Task: estimate the PBEsol result for BaBiF₆ (R3̄m) (at 4 GPa).
Answer: DOS near EF (about ±0.2 eV) 0.398 states/eV per atom

Task: estimate the WC result for Lu2Mo2C3 (C2/m).
Answer: DOS near EF (about ±0.2 eV) 0.313 states/eV per atom

Q: What does vdW-DF-C09 give for KAgCl3 (R-3c) (started as R3c)?
A: The DOS near EF (about ±0.2 eV) is 0.300 states/eV per atom and the ΔE (vs. R3̄c phase) is 0.00 meV per atom.

Q: What does r2SCAN-L give for WIr₅Pd₂ (Fmmm) (on the lattice of WPt5Pd2)?
A: The DOS near EF (about ±0.2 eV) is 0.930 states/eV per atom.

Q: What does r2SCAN+SOC give for ordered Hf₂.₅Zr₀.₅CP (Amm2) (+3% biaxial strain in the (100) plane, other dimensions held)?
A: The DOS near EF (about ±0.2 eV) is 0.373 states/eV per atom.

Q: What does HSE06 give for phi-AgIn₂?
A: The DOS near EF (about ±0.2 eV) is 0.326 states/eV per atom.

Task: estimate the r²SCAN result for Nb₃CoNi₂Si₃ (P3m1) (-1% biaxial strain in the (0001) plane) (remark: doubtful: the average over energy may be far from the value at the Fermi level itself, and can even change the other way).
Answer: DOS near EF (about ±0.2 eV) 0.490 states/eV per atom

Q: What does HSE06 give for PtNi2Cu2Al5 (P4mm)?
A: The DOS near EF (about ±0.2 eV) is 0.207 states/eV per atom, the G_VRH is 62.16 GPa, the Young's modulus E in the Hill approximation is 163.8 GPa, the elastic stiffness coefficient c11 is 197.7 GPa, the elastic stiffness coefficient c12 is 111.6 GPa and the elastic stiffness coefficient c13 is 137.8 GPa.

Q: What does LDA give for HfN (P6̄2m)?
A: The DOS near EF (about ±0.2 eV) is 0.620 states/eV per atom.

Task: estimate the r2SCAN+D3(BJ) result for Nb₅Te₂ (I4/mmm).
Answer: DOS near EF (about ±0.2 eV) 0.795 states/eV per atom

Q: What does PBEsol give for AlCoSe₃ (Cmc2₁) (on the lattice of FeCoSe3)?
A: The DOS near EF (about ±0.2 eV) is 0.353 states/eV per atom.

Task: estimate the r2SCAN+SOC result for Fe₃Al₄ (I4/mmm).
Answer: DOS near EF (about ±0.2 eV) 0.609 states/eV per atom, highest spin magnetic moment among all atomic sites 2.420 μB and magnitude of the largest atomic orbital magnetic moment 0.045 μB

Task: estimate the LDA result for HfNbGaC (Pm) (on the lattice of TaNbGaC).
Answer: DOS near EF (about ±0.2 eV) 0.369 states/eV per atom

Q: What does LDA give for LaPtGeSi (Cmcm)?
A: The DOS near EF (about ±0.2 eV) is 0.358 states/eV per atom.

Q: What does r²SCAN give for MgMn₂PbO₆ (R3)?
A: The DOS near EF (about ±0.2 eV) is 0.202 states/eV per atom, the spin polarisation of the electronic states near the Fermi level is 95.20 % and the highest spin magnetic moment among all atomic sites is 3.196 μB.

Q: What does OFR2 give for In2Al2P3Sb (R3m)?
A: The DOS near EF (about ±0.2 eV) is 0.055 states/eV per atom.